r2SCAN meta-GGA predicts that TiMnCoPt (Pmmm, #47) (remark: doubtful: it relaxed to a cell whose proportions differ from the given one's by over 8%; without LO-TO splitting) has a highest phonon wavenumber at q = 0 (without LO–TO splitting) of 278 1/cm. CHGNet 0.3.0+D3(BJ) (machine-learned potential) predicts that C$_{14}$H$_4$S$_{12}$ (P$\bar{1}$, #2) (P = 4 GPa) (remark: without LO-TO splitting) has a highest phonon wavenumber at q = 0 (without LO–TO splitting) of 3191 1/cm.